Ti2TaCN2 (Cm); DFT-PBEsol; atomic volume: 10.2 Å3/atom
ZnAg5 (P-6m2); DFT-PBEsol; bulk modulus: 115 GPa
AuNb2Ta3 (P4/mmm); DFT-PBEsol; enthalpy of formation: -0.04 eV atom⁻¹
GaNi2Sc3 (P4/mmm); hybrid DFT (HSE06); atomic volume: 16.8 Å3/atom